Simulation summary

Crystal  Space group  System  lab value  Theory  Remark  Result
Co3Pt2Cu3Al8  Pmm2  +2.4% (001) biaxial strain  -  DFT-LDA  doubtful: the run may have ended in a false, metastable or unconverged electronic or spin state  magnetic moment per atom 0.0 Bohr magnetons per atom
TaNbN2  Pmma  -  -  SevenNet-l3i5 (machine-learned potential)  -  volume 11 A^3/atom
Ta2O5  Cmmm  under an applied pressure of 2.5 GPa  Ta2O5 (phase not stated) at ambient pressure: density = 8.2 g/cm³ (given as specific gravity)  DFT (PBEsol)  -  unit-cell edge length a 3.831 Å; lattice parameter b 12.97 Å; cell length c 3.854 Å; crystallographic density Dx 7.666 g/cm3; mean nearest-neighbour distance 1.929 Å; shortest center-to-vertex distance in the O coordination polyhedron 1.897 Å
InGa3Al2N6  Cm  +2% biaxial strain in the (001) plane, other dimensions held  -  mBJ  -  electron effective mass 0.25 m_0
Hf3Nb3CrN7  Cm  -0.75% (010) biaxial strain  -  SevenNet-0 (machine-learned potential)  -  elastic strain energy 1.463 meV/atom; mean in-plane stress σ∥ (positive = tensile) -2.752 GPa
CdPb3Cu2O6  P4mm  -  -  DFT-LDA  doubtful: it includes the strain energy of another functional's geometry  E_form -1.0 eV atom⁻¹
SnSe  -  nanosheet, biaxially strained in plane by +1%  -  DFT (PBE)  doubtful  electron effective mass 0.16 m_0
NaCuH2Se2  C2  -  -  DFT (PBEsol)  -  average Se-site bond length (first coordination sphere) 1.508 Å
MnFeCo3Ni3  R-3m  (0001) biaxial strain, ε∥ = +1.6%, ε⊥ = 0  -  r2SCAN meta-GGA  -  magnetic moment per atom 1.7 Bohr magnetons per atom
AgIn  C2/m  -1.5% (001) biaxial strain  -  DFT (PBEsol)  -  volume 20 A^3/atom
YScGaN3  Cm  +3% biaxial strain in the (001) plane  -  PET-MAD-S 1.6+D3(BJ) (machine-learned potential)  -  volume 12 A^3/atom
Ti  Im-3m  under an applied pressure of 2 GPa  Ti (β (bcc), Im-3m) at ambient pressure: density = 4.35 g/cm³  DFT (PBE)  -  crystallographic density Dx 4.694 g/cm3; mean nearest-neighbour distance 2.802 Å; smallest separation between any titanium atom and another atom 2.802 Å